Calculated properties

compound, space group, method, net magnetization [μB/atom]
Ni₂Co₄Fe₂Mn, "P3m1, #156", DFT-r2SCAN, 1.84